| Formula | Space group | Theory | Volume [Å³/atom] |
|---|---|---|---|
| Ga4 Pt1 Sc1 | Cmcm, No. 63 | r2SCAN | 17 |
| Au2 Ga5 Sr1 | Immm, No. 71 | r2SCAN | 20 |
| Cu3 O14 V4 Zn1 | P1, No. 1 | r2SCAN | 13 |
| Rb8Zr6GeBr20 | Fm-3m | r2SCAN+rVV10 | 33 |